Simulation summary

Q: What does transition-state theory on rev-vdW-DF2//r2SCAN+rVV10 (no better than guessing on published processes) give for the initial uptake of tricarbonyl(trimethylenemethane)ruthenium after the inhibitor CF3COOH (100 Pa; a layer with a one-molecule gap in each cell wherever it stays) on bare TiN(100) compared with a-Si3N4 terminated by 4.3 NH2 and 4.3 NH groups per nm² (precursor partial pressure 10 Pa) (remark: this method missed its lab check on sticking probabilities; first steps on ideal surfaces, not a film's selectivity; one patch of a glass that a learned potential made; the limits are for a further step that takes 1 s or no time; the slab has a lower form; this approach missed its lab check on selectivity; uptake on Si3N4 is rough; uptake on TiN(100) is rough)?
A: The lower bound of log10 of the TiN(100)-to-Si3N4 uptake-rate ratio at 150 °C is -15.5, the lower bound of log10 of the TiN(100)-to-Si3N4 uptake-rate ratio at 250 °C is -15.1, the lower bound of log10 of the TiN(100)-to-Si3N4 uptake-rate ratio at 350 °C is -14.7, the upper end of the estimated range of log10 of the TiN(100)-to-Si3N4 uptake rate ratio at 150 °C is 2.5, the upper end of the estimated range of log10 of the TiN(100)-to-Si3N4 uptake rate ratio at 250 °C is 1.6 and the upper end of the estimated range of log10 of the TiN(100)-to-Si3N4 uptake rate ratio at 350 °C is 1.0.